Formula  Case  Theory  Remark  Result
a-InZnO (In:Zn = 1:3)  metal with the most spin at an O vacancy holding two H (charge +1; with a neutral H atom or a hole on O)  HSE06 on r2SCAN geometries  a learned potential made the glass; the isotropic part lacks core polarization; such forms are almost never the stable ones; some sites aren't minima in HSE06; some sites ionize in HSE06  isotropic ⁶⁷Zn hyperfine coupling (mean over 4 sites where that is Zn) -37.0 MHz; isotropic ⁶⁷Zn hyperfine coupling (lowest of 4 sites where that is Zn) -74.0 MHz; isotropic ⁶⁷Zn hyperfine coupling (highest of 4 sites where that is Zn) -7.0 MHz; scatter (1σ) of the isotropic ⁶⁷Zn hyperfine coupling (over 4 sites where that is Zn) 35 MHz
non-crystalline In–Ga–Zn oxide with [In]:[Ga]:[Zn] = 4:2:3  Zn atom (neighbours O at 1.87, 1.93 and 1.96 Å; nearest metal Zn at 2.85 Å; 2.19 Å from the defect) at an O vacancy (charge +1; the missing O was bonded to 1 In, 1 Ga and 2 Zn; nearest metals Ga at 1.9 Å, Zn at 2.2 Å, Zn at 2.2 Å, In at 2.9 Å and Ga at 3.2 Å)  LAK on r2SCAN geometries  not checked against measurements; a learned potential made the glass; the isotropic part lacks core polarization; this form is never the stable one in HSE06  isotropic ⁶⁷Zn hyperfine coupling 7.0 MHz; principal ⁶⁷Zn hyperfine value (smallest in size) 0.3 MHz; principal ⁶⁷Zn hyperfine value (middle in size) 4.3 MHz; principal ⁶⁷Zn hyperfine value (largest in size) 16.4 MHz
amorphous InGaZnO4 of low density (5.53 g/cm³)  Zn atom (neighbours O at 1.93, 1.95, 1.97 and 2.01 Å; nearest metal In at 3.11 Å; 2.96 Å from the defect) at interstitial H (charge 0; as H on metal; nearest metals In at 2.1 Å, In at 2.7 Å, In at 2.8 Å, Zn at 3.0 Å and In at 3.4 Å)  HSE06 on r2SCAN geometries  a learned potential made the glass; the isotropic part lacks core polarization; this form is never the stable one in HSE06  isotropic ⁶⁷Zn hyperfine coupling -7.1 MHz; principal ⁶⁷Zn hyperfine value (smallest in size) -6.7 MHz; principal ⁶⁷Zn hyperfine value (middle in size) -7.1 MHz; principal ⁶⁷Zn hyperfine value (largest in size) -7.6 MHz
a-GaZnO (Ga:Zn = 1:2)  Zn atom (neighbours O at 1.92, 1.95, 2.00 and 2.12 Å; nearest metal Zn at 2.77 Å; 5.04 Å from the defect) at an O vacancy (charge +1; the missing O was bonded to 1 Ga and 3 Zn; nearest metals Ga at 2.0 Å, Zn at 2.1 Å, Zn at 2.3 Å, Zn at 2.4 Å and Zn at 3.5 Å)  r²SCAN  not checked against measurements; a learned potential made the glass; the isotropic part lacks core polarization; this form is never the stable one in HSE06  isotropic ⁶⁷Zn hyperfine coupling 17.3 MHz; principal ⁶⁷Zn hyperfine value (smallest in size) 16.5 MHz; principal ⁶⁷Zn hyperfine value (middle in size) 16.9 MHz; principal ⁶⁷Zn hyperfine value (largest in size) 18.6 MHz
a-GaZnO (Ga:Zn = 1:5)  Zn atom (neighbours O at 1.94, 1.94 and 1.96 Å; nearest metal Zn at 2.94 Å; 2.03 Å from the defect) at an O vacancy (charge +1; the missing O was bonded to 4 Zn; nearest metals Zn at 1.5 Å, Zn at 2.0 Å, Zn at 2.0 Å, Zn at 2.9 Å and Zn at 3.5 Å)  r²SCAN  not checked against measurements; a learned potential made the glass; the isotropic part lacks core polarization; this form is never the stable one in HSE06  isotropic ⁶⁷Zn hyperfine coupling 91.0 MHz; principal ⁶⁷Zn hyperfine value (smallest in size) 84.0 MHz; principal ⁶⁷Zn hyperfine value (middle in size) 85.0 MHz; principal ⁶⁷Zn hyperfine value (largest in size) 102 MHz
non-crystalline In–Ga–Zn oxide with [In]:[Ga]:[Zn] = 1:3:6  Zn atom (neighbours O at 1.97, 1.99, 2.00 and 2.03 Å; nearest metal Zn at 2.82 Å; 2.4 Å from the defect) at an O vacancy (charge +1; the missing O was bonded to 2 Ga and 1 Zn; nearest metals Ga at 1.1 Å, Ga at 2.1 Å, Zn at 2.4 Å, Zn at 3.1 Å and Zn at 3.6 Å)  r²SCAN  not checked against measurements; a learned potential made the glass; the isotropic part lacks core polarization; this form is never the stable one in HSE06  isotropic ⁶⁷Zn hyperfine coupling -6.4 MHz; principal ⁶⁷Zn hyperfine value (smallest in size) -6.2 MHz; principal ⁶⁷Zn hyperfine value (middle in size) -6.5 MHz; principal ⁶⁷Zn hyperfine value (largest in size) -6.6 MHz
non-crystalline In–Ga–Zn oxide with [In]:[Ga]:[Zn] = 1:1:4  Zn atom (neighbours O at 1.95, 1.97 and 2.01 Å; nearest metal Zn at 3.08 Å; 1.95 Å from the defect) with the most spin in its sphere at an O vacancy (charge +1; the missing O was bonded to 3 Zn; nearest metals Zn at 1.9 Å, Zn at 1.9 Å, Zn at 2.5 Å, Zn at 3.0 Å and Zn at 3.0 Å)  r²SCAN  not checked against measurements; a learned potential made the glass; it may ionize in a larger cell; the isotropic part lacks core polarization; this form is never the stable one in HSE06  isotropic ⁶⁷Zn hyperfine coupling 276 MHz; principal ⁶⁷Zn hyperfine value (smallest in size) 268 MHz; principal ⁶⁷Zn hyperfine value (middle in size) 269 MHz; principal ⁶⁷Zn hyperfine value (largest in size) 291 MHz
a-InZnO (In:Zn = 1:5)  Zn atom (neighbours O at 1.95, 1.96 and 2.00 Å; nearest metal Zn at 2.69 Å; 1.85 Å from the defect) at an O vacancy (charge +1; the missing O was bonded to 4 Zn; nearest metals Zn at 1.8 Å, Zn at 1.9 Å, Zn at 2.0 Å, Zn at 2.5 Å and Zn at 3.2 Å)  r²SCAN  not checked against measurements; a learned potential made the glass; the isotropic part lacks core polarization; this form is never the stable one in HSE06  isotropic ⁶⁷Zn hyperfine coupling 114 MHz; principal ⁶⁷Zn hyperfine value (smallest in size) 106 MHz; principal ⁶⁷Zn hyperfine value (middle in size) 108 MHz; principal ⁶⁷Zn hyperfine value (largest in size) 128 MHz
a-InZnO (In:Zn = 2:1)  Zn atom (neighbours O at 1.94, 1.95, 2.02 and 2.05 Å; H at 1.85 Å; nearest metal Zn at 2.75 Å; 1.85 Å from the defect) at interstitial H (charge 0; as H on metal; nearest metals Zn at 1.8 Å, Zn at 1.9 Å, Zn at 2.4 Å, In at 2.6 Å and In at 2.9 Å)  LAK on r2SCAN geometries  a learned potential made the glass; the structure isn't a minimum in HSE06; the isotropic part lacks core polarization; this form is never the stable one in HSE06  isotropic ⁶⁷Zn hyperfine coupling -49.7 MHz; principal ⁶⁷Zn hyperfine value (smallest in size) -40.6 MHz; principal ⁶⁷Zn hyperfine value (middle in size) -46.1 MHz; principal ⁶⁷Zn hyperfine value (largest in size) -62.5 MHz
a-GaZnO (Ga:Zn = 1:1)  Zn atom (neighbours O at 1.97, 1.99, 1.99 and 2.04 Å; nearest metal Ga at 2.77 Å; 5.29 Å from the defect) at an O vacancy (charge +1; the missing O was bonded to 2 Ga and 1 Zn; nearest metals Ga at 1.5 Å, Ga at 2.0 Å, Zn at 2.1 Å, Ga at 3.3 Å and Ga at 3.4 Å)  LAK on r2SCAN geometries  not checked against measurements; a learned potential made the glass; the isotropic part lacks core polarization; this form is never the stable one in HSE06  isotropic ⁶⁷Zn hyperfine coupling 11.2 MHz; principal ⁶⁷Zn hyperfine value (smallest in size) 10.6 MHz; principal ⁶⁷Zn hyperfine value (middle in size) 10.7 MHz; principal ⁶⁷Zn hyperfine value (largest in size) 12.2 MHz
non-crystalline In–Ga–Zn oxide with [In]:[Ga]:[Zn] = 5:1:6  Zn atom (neighbours O at 1.90, 1.98 and 2.00 Å; nearest metal Zn at 2.80 Å; 1.89 Å from the defect) with the most spin in its sphere at an O vacancy holding one H (charge 0; as H on metal; the missing O was bonded to 1 In and 3 Zn; nearest metals Zn at 1.9 Å, Zn at 2.0 Å, In at 2.2 Å, Zn at 2.2 Å and Zn at 3.1 Å)  r²SCAN  not checked against measurements; a learned potential made the glass; it may ionize in a larger cell; the isotropic part lacks core polarization; this form is never the stable one in HSE06  isotropic ⁶⁷Zn hyperfine coupling 249 MHz; principal ⁶⁷Zn hyperfine value (smallest in size) 240 MHz; principal ⁶⁷Zn hyperfine value (middle in size) 242 MHz; principal ⁶⁷Zn hyperfine value (largest in size) 265 MHz
non-crystalline In–Ga–Zn oxide with [In]:[Ga]:[Zn] = 1:1:2  Zn atom (neighbours O at 1.87, 1.96, 1.99 and 2.01 Å; nearest metal Zn at 2.90 Å; 2.32 Å from the defect) at an O vacancy (charge +1; the missing O was bonded to 1 In, 1 Ga and 2 Zn; nearest metals In at 1.6 Å, Zn at 2.3 Å, Zn at 2.5 Å, Ga at 2.7 Å and Zn at 3.5 Å)  HSE06 on r2SCAN geometries  not checked against measurements; a learned potential made the glass; the isotropic part lacks core polarization; this form is never the stable one in HSE06  isotropic ⁶⁷Zn hyperfine coupling -7.4 MHz; principal ⁶⁷Zn hyperfine value (smallest in size) -6.5 MHz; principal ⁶⁷Zn hyperfine value (middle in size) -7.2 MHz; principal ⁶⁷Zn hyperfine value (largest in size) -8.4 MHz
a-InZnO (In:Zn = 1:2)  Zn atom (neighbours O at 1.91, 1.93 and 2.05 Å; nearest metal Zn at 2.93 Å; 1.86 Å from the defect) at an O vacancy (charge +1; the missing O was bonded to 1 In and 2 Zn; nearest metals Zn at 1.9 Å, Zn at 1.9 Å, In at 2.1 Å, Zn at 3.3 Å and Zn at 3.4 Å)  LAK on r2SCAN geometries  not checked against measurements; a learned potential made the glass; the isotropic part lacks core polarization; this form is never the stable one in HSE06  isotropic ⁶⁷Zn hyperfine coupling 97.0 MHz; principal ⁶⁷Zn hyperfine value (smallest in size) 87.0 MHz; principal ⁶⁷Zn hyperfine value (middle in size) 93.0 MHz; principal ⁶⁷Zn hyperfine value (largest in size) 112 MHz